| formula | space group | theory | result | lab value |
|---|---|---|---|---|
| hexagonal LiTiCl3 | P6_322 | r²SCAN+U | mass per unit volume 2.52 g/cm3; energy above the lowest-energy combination of other phases 60 meV atom⁻¹ | - |
| orthorhombic WIrSi | Pnma | r²SCAN | mass per unit volume 15.84 g/cm3; electronic density of states at the Fermi level N(EF) 0.35 per eV per atom | - |
| cubic K2TiTeO6 | Fm-3m | GGA-PBE | mass per unit volume 4.70 g/cm3; energy above the lowest-energy combination of other phases 66 meV atom⁻¹; cohesive energy of the solid 4.66 eV atom⁻¹ | - |
| rhombohedral YCrN2 | R-3m | r²SCAN+rVV10 | mass per unit volume 6.17 g/cm3; energy above the lowest-energy combination of other phases 104 meV atom⁻¹; cohesive energy of the solid 5.80 eV atom⁻¹ | - |
| rhombohedral MnF3 | R3 | r²SCAN+U | mass per unit volume 3.38 g/cm3; energy above the lowest-energy combination of other phases 114 meV atom⁻¹ | MnF3 (triclinic, distorted rhombohedral, P-1): density = 3.66 g/cm³ (powder, X-ray diffraction) |
| LiInPb2 | P2/m | r²SCAN | mass per unit volume 8.30 g/cm3; cohesive energy of the solid 2.53 eV atom⁻¹; electronic density of states at the Fermi level N(EF) 0.36 per eV per atom | - |
| triclinic Na5Co7F24 | P-1 | r²SCAN+U | mass per unit volume 3.68 g/cm3 | - |
| In5PbBi4 | I-4 | r²SCAN | mass per unit volume 6.98 g/cm3; energy above the lowest-energy combination of other phases 46 meV atom⁻¹; cohesive energy of the solid 2.42 eV atom⁻¹; electronic density of states at the Fermi level N(EF) 0.34 per eV per atom | - |
| Cs3Zr2Cl9 | R-3 | r²SCAN+rVV10 | mass per unit volume 3.64 g/cm3; cohesive energy of the solid 4.15 eV atom⁻¹ | - |
| tetragonal Rb2CuO2 | I4/mmm | r²SCAN | mass per unit volume 3.92 g/cm3; energy above the lowest-energy combination of other phases 44 meV atom⁻¹; cohesive energy of the solid 3.33 eV atom⁻¹ | - |
| tetragonal Li8N2Te | I4_1md | r²SCAN | mass per unit volume 2.61 g/cm3; cohesive energy of the solid 2.85 eV atom⁻¹ | - |
| triclinic Pb(OH)3 | P1 | r²SCAN | mass per unit volume 5.88 g/cm3; energy above the lowest-energy combination of other phases 15 meV atom⁻¹; cohesive energy of the solid 3.67 eV atom⁻¹ | - |
| tetragonal HfTiTe | P4/nmm | r²SCAN+rVV10 | mass per unit volume 8.55 g/cm3; energy above the lowest-energy combination of other phases 31 meV atom⁻¹; cohesive energy of the solid 5.26 eV atom⁻¹; electronic density of states at the Fermi level N(EF) 0.53 per eV per atom | - |
| rhombohedral Ca2AsCl | R-3m | r²SCAN+rVV10 | mass per unit volume 3.03 g/cm3; energy above the lowest-energy combination of other phases 24 meV atom⁻¹; cohesive energy of the solid 4.15 eV atom⁻¹ | - |
| orthorhombic VO | Cmcm | r²SCAN+U | mass per unit volume 5.55 g/cm3 | VO (Fm-3m): density = 5.758 g/cm³ |
| HfZrO4 | P-4m2 | r²SCAN | mass per unit volume 8.25 g/cm3; energy above the lowest-energy combination of other phases 38 meV atom⁻¹; cohesive energy of the solid 7.64 eV atom⁻¹ | - |